First-principles data

orthorhombic Y₂Se₂S [Immm, no. 71], (010) face, Y₂Se₂S termination above Y₂Se₂S, from the bulk band edges
functional: r2SCAN+rVV10
conduction band minimum below the vacuum level: 4.15 eV

C15 LaMg₂, (111) face, La termination above Mg
functional: r2SCAN meta-GGA
workfunction: 3.05 eV

monoclinic Cu₂HfTe₂Se [C2/m, no. 12], substitutional Mg on the Cu site, 4i position, fractional coordinates 0.05, 0, 0.16
functional: r2SCAN with HSE06 band edges
charge-state transition level (0/+) referenced to the VBM: 0.82 eV
charge-state transition level (0/+) under the CBM: 0.07 eV

monoclinic Mg₂Ti₃O₈ [C2/m, no. 12], (31-1) face, O termination above O and TiO, from the bulk band edges
functional: HSE06 hybrid DFT
VBM depth below vacuum: 8.00 eV

monoclinic potassium phthalimide [P2₁/c, no. 14]
functional: r2SCAN+rVV10
energy of exfoliation: 11.5 meV/Å^2
energy of exfoliation: 10 meV/atom
ionisation energy I of the free-standing layer: 5.32 eV
electron affinity of an isolated layer: 2.25 eV

hexagonal Cs₂Ni₃S₄ [P6₃/mmc, no. 194], substitutional F on the S site, 4f site at (1/3, 2/3, 0.65)
functional: r2SCAN+rVV10 with HSE06 band edges
free-to-bound emission linewidth at room temperature (electron capture in charge state +1): 0.33 eV

Ru2HfSi [Fm-3m], Si vacancy, in the growth that favours it most
functional: r2SCAN with HSE06 band edges
remark: further charges may be stable
defect formation energy at mid-gap: 0.65 eV

tetragonal AgInGeTe₄ [I-4, no. 82], H in an interstitial position
functional: r2SCAN+rVV10 with HSE06 band edges
charge-state transition level (−/+) referenced to the VBM: 0.84 eV
charge-state transition level (−/+) under the CBM: 0.51 eV